DFT (PBEsol) run on rhombohedral BaCuZn2 in R-3m finished: net spin moment = 0.0 μ_B/atom
DFT (r2SCAN) run on trigonal Lu3SiSe2(01-12) surface in P-3m1 finished: WF = 3.1 eV
hybrid DFT (HSE06) run on hexagonal Au7InGa3Rh3O14 in P63 finished: calculated Eg = 1.7 eV
a model fitted to full electron-phonon transport (PBEsol, on bands fitted to HSE06's, with spin-orbit coupling) run on WSeS in P-6m2, carriers: electrons finished: optimal orientation-averaged n-type S²σ from a model fitted to full e-ph matrix elements = 45 μW/(cm K²)
DFT (r2SCAN) run on cubic Li12MgZn12In4Ge16 in I-43m finished: volume per atom = 19 Å^3/atom
hybrid DFT (HSE06) run on tetragonal RbTlCu2Ge2S6 in P4cc finished: ΔEf = -0.6 eV per atom
DFT (r2SCAN) run on trigonal Ti4B2N3 in P-3m1 finished: ρ = 5.13 g/cm^3, ΔE vs. competing phases = 36 meV atom⁻¹, E_coh per atom = 6.69 eV per atom, density of states at the Fermi energy = 0.37 per eV per atom
DFT (r2SCAN) run on DyHg2 in P6/mmm (remark: 4f moments left out; the magnetic order is undecided) finished: largest atomic magnetic moment = 0.11 μ_B, magnetization = 0.03 T, magnitude of the spin polarisation of the Fermi-level density of states = 23 %
DFT (r2SCAN) run on tetragonal V2Mn5Co2Al3(110) surface in I4mm finished: surface energy = 2.2 J/m^2
r2SCAN+rVV10 run on cubic Cs2AgAu in Fm-3m finished: K0 = 14 GPa
DFT (r2SCAN) run on tetragonal Y2ScAlO(110) surface in P4/mmm finished: surface energy = 1.4 J/m^2
Ziman's formula (on r2SCAN's electron-phonon coupling, with PBEsol's spin-orbit correction) run on trigonal KSc2Te3 in P-3m1, spin-orbit: if heavy finished: phonon-limited TCR at room temperature (r2SCAN, including any SOC correction) = 0.354 % per K
HSE06, on the structure from r2SCAN+U, of the electrons alone, at long wavelengths run on monoclinic Cu2MnTi2O8 in C2 finished: optical birefringence = 0.289, refr. index = 2.305
Ziman's formula (on r2SCAN's electron-phonon coupling, with PBEsol's spin-orbit correction) run on tetragonal ThRhPd2 in P4/mmm, spin-orbit: if heavy finished: phonon-limited TCR at room temperature (r2SCAN, including any SOC correction) = 0.349 % per K
Boltzmann equation in PET-MAD, on a structure that the potential relaxed and DFT didn't run on K2LiAsO4 in C2/m, temperature: 300 finished: coherence fraction κC/κL at room temperature (MLIP, BTE) = 29.00 %, four-phonon scattering fraction for heat-carrying phonons at room temperature (BTE, MLIP) = 22.0 %, Λ at κ_cum/κL = 0.5 (MLP-based phonon BTE, 300 K) = 5.1 nm, lattice contribution to the a-axis thermal conductivity at room temperature (MLFF + BTE) = 1.59 W/(m K), phononic thermal conductivity κph parallel to the crystallographic b axis at room temperature from the BTE with a machine learning potential (MLP) = 1.36 W/(m K), c-axis κ_lat at room temperature from Boltzmann transport with a machine-learned force field = 1.03 W/(m K)
HSE06+D3 run on tetragonal Na4CaBi2 in I-42d finished: volume per atom = 28 Å^3/atom